DFT results

When HfSiC2 (P63mc) is calculated with PBEsol, the volume is 12.9 Å³/atom.